Simulation summary

| formula | case | method | remark | result |
|---|---|---|---|---|
| In on Al's site near the interface of amorphous Al2O3 on bixbyite In2O3(001) | 5.7 Å into the amorphous Al2O3 from interface 1, at a site bonded to 6 O, Fermi level at the VBM of bixbyite In2O3, against tetragonal In and fcc Al | HISS | one site in one model; a hybrid's energy for a metal is a doubtful reference; not checked against measurements | formation energy of the defect with charge q = 0 5.17 eV |
| polar orthorhombic Hf<sub>0.5</sub>Zr<sub>0.5</sub>O<sub>2</sub>(111) thin film (space group Pca2_1) with platinum (111) top and bottom electrodes shorted together | 6 cation planes thick, ordered alloy, fcc Pt strained to fit the film, abrupt single-domain model, polarization counted from cubic fluorite, with 1 O added for each outermost cation at its top interface | r²SCAN+rVV10 | not checked against measurements; an electrode reconstructed | change in mean electron barrier of both interfaces on polarization reversal (P<sub>up</sub> − P<sub>down</sub>) 0.25 eV; top-contact voltage for zero energy difference between opposite polarizations, to linear order 0.53 V |
| a-SiO<sub>2</sub> with 4.1 F/nm² | etch step (*O)SiF3 + CF3(g) → *O• + SiF3(CF3)(g) (CF3• breaking the last Si-O back bond, from the Si side; once the site has reacted with 2 HF), four-coordinate silicon site, initial bond distances 1.56, 1.57 and 1.57 Å to fluorine and 1.60 Å to oxygen, 1.45 nm² cell | RPBE//r²SCAN+rVV10 | r2SCAN+rVV10 missed its lab check on barriers; a lower path may exist; one patch of a glass that a learned potential made; one site of one small amorphous model; semilocal DFT tends to lower or remove radicals' barriers; the surface is metastable, as it has a lower form | E<sub>a</sub> from the adsorbed state 2.74 eV; E<sub>TS</sub> − E<sub>separated</sub> reactants 3.12 eV |
| hydroxyl-terminated hexagonal La<sub>2</sub>O<sub>3</sub>(0001) with a surface OH density of 10.0 nm⁻² | reaction O-H* + ZnEt2 → O-ZnEt* + C2H6 (first ligand exchange), 1.20 nm² surface cell | r²SCAN+rVV10 | - | net Bader charge of the reacting H atom at the saddle point 0.48 e; net Bader charge of the reacting Zn atom at the saddle point 1.04 e; net Bader charge of the reacting C atom at the saddle point -0.35 e |